Calculated properties

Within diffusion Monte Carlo on cohesion (with LDA's fixed nodes), B2SF4 (C2) is found to have a cohesive energy by diffusion Monte Carlo of 5.05 eV per atom.
Within diffusion Monte Carlo on cohesion (with LDA's fixed nodes), PBrO4 (I-4) is found to have a cohesive energy by diffusion Monte Carlo of 3.56 eV per atom.